First-principles data

[r²SCAN-D4/SMD//B3LYP-D4 with no outer waters] aqueous conversion of [In(HPO4)(H2O)5]⁺ (octahedral, singlet, ligand bound by 1 phosphoryl O, protonated at phosphoryl O) to [In(HPO4)(H2O)4]⁺ (octahedral, singlet, ligand bound by 2 phosphoryl O, protonated at phosphoryl O), balanced by liquid water; ligand, in any protonation state: phosphate (remark: not checked against measurements): standard Gibbs free energy change at 25 °C = 20.4 kJ/mol
[ωB97M-V/SMD//B3LYP-D4 with no outer waters] aqueous conversion of [Zr(C3H2O4)(OH)3(H2O)]⁻ (distorted octahedral, singlet, ligand bound by 2 carboxyl O) to [Zr(C3H2O4)(OH)3(H2O)2]⁻ (octahedral, singlet, ligand bound by 1 carboxyl O), balanced by liquid water; ligand, in any protonation state: malonate (remark: not checked against measurements): standard Gibbs free energy change at 25 °C = 23.0 kJ/mol
[PBE0-D3(BJ)/SMD//B3LYP-D4 with no outer waters] aqueous conversion of [In(C5H10NO2S)(H2O)4]²⁺ (pentagonal bipyramidal, singlet, ligand bound by 1 amine N, 1 carboxyl O and 1 thioether S) to [In(C5H10NO2S)(H2O)3]²⁺ (octahedral, singlet, ligand bound by 1 amine N, 1 carboxyl O and 1 thioether S), balanced by liquid water; ligand, in any protonation state: L-methioninate (remark: not checked against measurements): standard Gibbs free energy change at 25 °C = -14.3 kJ/mol
[PBE0-D3(BJ)/SMD//B3LYP-D4 with no outer waters] the aqueous conversion of [Mg(C2H4NO2)(H2O)4]⁺ (octahedral, singlet, ligand bound by 1 amine N and 1 carboxyl O) to [Mg(C2H4NO2)(H2O)3]⁺ (trigonal bipyramidal, singlet, ligand bound by 1 amine N and 1 carboxyl O), balanced by liquid water; ligand, in any protonation state: glycinate (remark: not checked against measurements): standard Gibbs free energy change at 25 °C = 10.9 kJ/mol
[PBE0-D3(BJ)/SMD//B3LYP-D4 with no outer waters] change from octahedral [AlCl2(OH)(H2O)3] (S = 0) to trigonal bipyramidal [AlCl2(OH)(H2O)2] (S = 0) in aqueous medium, balanced by liquid water (remark: not checked against measurements): standard Gibbs free energy change at 25 °C = -7.8 kJ/mol
[LC-ωPBE-D3(BJ)/SMD//B3LYP-D4 with no outer waters] aqueous conversion of [RuF(H2O)5]³⁺ (octahedral, triplet) to [RuF(H2O)5]³⁺ (octahedral, singlet) (remark: not checked against measurements): standard Gibbs free energy change at 25 °C = 84.5 kJ/mol
[r²SCAN-D4/SMD//B3LYP-D4 with no outer waters] aqueous conversion of [MoO2(PO4)(OH)(H2O)]²⁻ (distorted octahedral, singlet, ligand bound by 2 phosphoryl O) to [MoO3(HPO4)]²⁻ (tetrahedral, singlet, ligand bound by 1 phosphoryl O, protonated at phosphoryl O), balanced by liquid water; ligand, in any protonation state: phosphate (remark: not checked against measurements): standard Gibbs free energy change at 25 °C = -8.6 kJ/mol
[ωB97M-V/SMD//B3LYP-D4 with no outer waters] aqueous conversion of [Ca(C2H3O2)(H2O)6]⁺ (dodecahedral, singlet, ligand bound by 2 carboxyl O) to [Ca(C2H3O2)(H2O)5]⁺ (pentagonal bipyramidal, singlet, ligand bound by 2 carboxyl O), balanced by liquid water; ligand, in any protonation state: acetate (remark: not checked against measurements): standard Gibbs free energy change at 25 °C = -3.3 kJ/mol
[LC-ωPBE-D3(BJ)/SMD//B3LYP-D4 with no outer waters] aqueous conversion of [Zn(C2H3O2)2(H2O)4] (octahedral, singlet, ligand bound by 2 carboxyl O) to [Zn(C2H3O2)2(H2O)2] (octahedral, singlet, ligand bound by 4 carboxyl O), balanced by liquid water; ligand, in any protonation state: acetate (remark: not checked against measurements): standard Gibbs free energy change at 25 °C = -15.5 kJ/mol
[ωB97M-V/SMD//B3LYP-D4 with no outer waters] aqueous conversion of [Mg(C3H2O4)(H2O)4] (octahedral, singlet, ligand bound by 2 carboxyl O) to [Mg(C3H2O4)(H2O)5] (octahedral, singlet, ligand bound by 1 carboxyl O), balanced by liquid water; ligand, in any protonation state: malonate (remark: not checked against measurements): standard Gibbs free energy change at 25 °C = 22.1 kJ/mol
[r²SCAN-D4/SMD//B3LYP-D4 with no outer waters] aqueous conversion of [TiO(C2H4O2)(H2O)4]²⁺ (distorted octahedral, singlet, ligand bound by 1 carboxyl O, protonated at carboxyl O) to [TiO(C2H4O2)(H2O)5]²⁺ (pentagonal bipyramidal, singlet, ligand bound by 1 carboxyl O, protonated at carboxyl O), balanced by liquid water; ligand, in any protonation state: acetate (remark: not checked against measurements): standard Gibbs free energy change at 25 °C = 24.9 kJ/mol
[PBE0-D3(BJ)/SMD//B3LYP-D4 with no outer waters] aqueous conversion of [Ce(C3H3O4)(H2O)7]²⁺ (capped square antiprismatic, doublet, ligand bound by 2 carboxyl O, protonated at carboxyl O) to [Ce(C3H3O4)(H2O)8]²⁺ (tricapped trigonal prismatic, doublet, ligand bound by 1 carboxyl O, protonated at carboxyl O), balanced by liquid water; ligand, in any protonation state: malonate (remark: not checked against measurements): standard Gibbs free energy change at 25 °C = 3.9 kJ/mol
[LC-ωPBE-D3(BJ)/SMD//B3LYP-D4 with no outer waters] the aqueous conversion of [MoOF2(OH)(H2O)2] (distorted octahedral, doublet) to [MoOF2(OH)(H2O)] (trigonal bipyramidal, doublet), balanced by liquid water (remark: not checked against measurements; a structure keeps a stray imaginary mode): standard Gibbs free energy change at 25 °C = -1.8 kJ/mol
[PBE0-D3(BJ)/SMD//B3LYP-D4 with no outer waters] aqueous conversion of [Y(OH)(H2O)7]²⁺ (dodecahedral, singlet) to [Y(OH)(H2O)5]²⁺ (octahedral, singlet), balanced by liquid water (remark: not checked against measurements): standard Gibbs free energy change at 25 °C = -1.3 kJ/mol
[PBE0-D3(BJ)/SMD//B3LYP-D4 with no outer waters] aqueous conversion of [VO(OH)2(H2O)2] (trigonal bipyramidal, doublet) to [V(OH)4] (tetrahedral, doublet), balanced by liquid water (remark: not checked against measurements): standard Gibbs free energy change at 25 °C = 8.8 kJ/mol
[PBE0-D3(BJ)/SMD//B3LYP-D4 with no outer waters] the aqueous conversion of [HfCl2(OH)3(H2O)]⁻ (octahedral, singlet) to [HfCl2(OH)3(H2O)2]⁻ (pentagonal bipyramidal, singlet), balanced by liquid water (remark: not checked against measurements): standard Gibbs free energy change at 25 °C = 37.5 kJ/mol
[r²SCAN-D4/SMD//B3LYP-D4 with no outer waters] aqueous conversion of [NbOCl2(OH)(H2O)2] (distorted octahedral, singlet) to [NbOCl2(OH)(H2O)] (square pyramidal, singlet), balanced by liquid water (remark: not checked against measurements): standard Gibbs free energy change at 25 °C = 19.8 kJ/mol
[PBE0-D3(BJ)/SMD//B3LYP-D4 with no outer waters] the aqueous conversion of [Ni(H3SiO4)2(H2O)4] (octahedral, triplet, ligand bound by 1 O and 1 OH, protonated at O ×5 and coordinated O) to [Ni(H3SiO4)2(H2O)3] (square pyramidal, triplet, ligand bound by 2 O, protonated at O ×6), balanced by liquid water; ligand, in any protonation state: silicate (remark: not checked against measurements): standard Gibbs free energy change at 25 °C = 10.7 kJ/mol
[LC-ωPBE-D3(BJ)/SMD//B3LYP-D4 with no outer waters] aqueous conversion of [TiCl(H2O)5]³⁺ (octahedral, singlet) to [TiCl(H2O)6]³⁺ (pentagonal bipyramidal, singlet), balanced by liquid water (remark: not checked against measurements): standard Gibbs free energy change at 25 °C = 7.9 kJ/mol
[ωB97M-V/SMD//B3LYP-D4 with no outer waters] aqueous conversion of [MnCl2(H2O)4] (octahedral, sextet) to [MnCl2(H2O)3] (trigonal bipyramidal, sextet), balanced by liquid water (remark: not checked against measurements): standard Gibbs free energy change at 25 °C = 1.2 kJ/mol
[r²SCAN-D4/SMD//B3LYP-D4 with no outer waters] aqueous conversion of [CeF(OH)(H2O)5]⁺ (distorted capped trigonal prismatic, doublet) to [CeF(OH)(H2O)3]⁺ (trigonal bipyramidal, doublet), balanced by liquid water (remark: not checked against measurements; Ce's f orbital was held fixed, which can move it by several kJ/mol): standard Gibbs free energy change at 25 °C = -3.2 kJ/mol
[PBE0-D3(BJ)/SMD//B3LYP-D4 with no outer waters] aqueous conversion of [Ru(C6H5O7)(OH)(H2O)2]⁻ (octahedral, doublet, ligand bound by 1 alcohol O and 2 carboxyl O, protonated at carboxyl O) to [Ru(C6H4O7)(H2O)3]⁻ (octahedral, doublet, ligand bound by 1 alcohol O and 2 carboxyl O), balanced by liquid water; ligand, in any protonation state: citrate (remark: not checked against measurements): standard Gibbs free energy change at 25 °C = 18.8 kJ/mol
[PBE0-D3(BJ)/SMD//B3LYP-D4 with no outer waters] the aqueous conversion of [Hf(HO2)(OH)3(H2O)2] (distorted pentagonal bipyramidal, singlet, ligand bound by 1 O and 1 OH, protonated at coordinated O) to [Hf(O2)(OH)2(H2O)3] (pentagonal bipyramidal, singlet, ligand bound by 2 O), balanced by liquid water; ligand, in any protonation state: peroxide (remark: not checked against measurements): standard Gibbs free energy change at 25 °C = -5.7 kJ/mol
[PBE0-D3(BJ)/SMD//B3LYP-D4 with no outer waters] the aqueous conversion of [Si(C3H2O4)2(OH)(H2O)]⁻ (octahedral, singlet, ligand bound by 4 carboxyl O) to [Si(C3H2O4)2(OH)]⁻ (trigonal bipyramidal, singlet, ligand bound by 4 carboxyl O), balanced by liquid water; ligand, in any protonation state: malonate (remark: not checked against measurements): standard Gibbs free energy change at 25 °C = -14.0 kJ/mol
[PBE0-D3(BJ)/SMD//B3LYP-D4 with no outer waters] aqueous conversion of [Sb(C5H7O2)(OH)2] (seesaw, singlet, ligand bound by 2 carbonyl O) to [Sb(C5H8O2)(OH)3] (seesaw, singlet, ligand bound by 1 carbonyl O, protonated at carbonyl O), balanced by liquid water; ligand, in any protonation state: acetylacetonate (remark: not checked against measurements): standard Gibbs free energy change at 25 °C = 12.9 kJ/mol
[r²SCAN-D4/SMD//B3LYP-D4 with no outer waters] aqueous conversion of [Sn(NH2OH)(H2O)5]²⁺ (distorted pentagonal pyramidal, singlet, ligand bound by 1 O on N, protonated at amine N) to [Sn(NH2OH)(H2O)4]²⁺ (square pyramidal, singlet, ligand bound by 1 O on N, protonated at amine N), balanced by liquid water; ligand, in any protonation state: hydroxylamine (remark: not checked against measurements): standard Gibbs free energy change at 25 °C = -4.6 kJ/mol
[PBE0-D3(BJ)/SMD//B3LYP-D4 with no outer waters] [VO2Cl(H2O)3](aq) (distorted Oh, singlet) → [VO2Cl(H2O)2](aq) (TBP, singlet), balanced by liquid water (remark: not checked against measurements): standard Gibbs free energy change at 25 °C = -1.6 kJ/mol
[LC-ωPBE-D3(BJ)/SMD//B3LYP-D4 with no outer waters] aqueous conversion of [RuO2F2(H2O)] (trigonal bipyramidal, triplet) to [RuOF2(OH)2(H2O)] (octahedral, singlet), balanced by liquid water (remark: not checked against measurements): standard Gibbs free energy change at 25 °C = 37.3 kJ/mol
[ωB97M-V/SMD//B3LYP-D4 with 12 explicit outer waters and a learned potential's vibrations] the aqueous conversion of [HfCl(OH)4(H2O)]⁻ (octahedral, singlet) to [HfCl(OH)4(H2O)2]⁻ (pentagonal bipyramidal, singlet), balanced by liquid water (remark: not checked against measurements; unsure by about 10 kJ/mol): standard Gibbs free energy change at 25 °C = 27.0 kJ/mol
[ωB97M-V/SMD//B3LYP-D4 with no outer waters] the aqueous conversion of [TeO2F(OH)3]²⁻ (octahedral, singlet) to [TeO3F(OH)]²⁻ (trigonal bipyramidal, singlet), balanced by liquid water (remark: not checked against measurements): standard Gibbs free energy change at 25 °C = 1.4 kJ/mol
[r²SCAN-D4/SMD//B3LYP-D4 with no outer waters] aqueous conversion of [Cu(C5H8NO2)(H2O)] (distorted T-shaped, singlet, ligand bound by 1 amine N and 1 carboxyl O) to [Cu(C5H8NO2)(H2O)3] (seesaw, singlet, ligand bound by 1 amine N), balanced by liquid water; ligand, in any protonation state: L-prolinate (remark: not checked against measurements): standard Gibbs free energy change at 25 °C = 25.4 kJ/mol
[LC-ωPBE-D3(BJ)/SMD//B3LYP-D4 with no outer waters] aqueous conversion of [In(C3H5O3)(H2O)4]²⁺ (octahedral, singlet, ligand bound by 1 alcohol OH and 1 carboxyl O, protonated at coordinated alcohol O) to [In(C3H5O3)(H2O)5]²⁺ (pentagonal bipyramidal, singlet, ligand bound by 2 carboxyl O, protonated at alcohol O), balanced by liquid water; ligand, in any protonation state: L-lactate (remark: not checked against measurements): standard Gibbs free energy change at 25 °C = 8.4 kJ/mol